Calculated properties

formula  symmetry  system  functional  average volume per atom [Å³/atom]
Ba3Si6N2O12  #147  [1-100] axis strained uniaxially by -1%  PET-MAD-S 1.6 (machine-learned potential)  13.7
LiPTeO6  #74  -  MACE-MPA-0 (machine-learned potential)  11.9
Ni3Ag3Sn2  #25  -  PBE  16.2
L12 NiAu3  Pm-3m  -  RPBE  16.9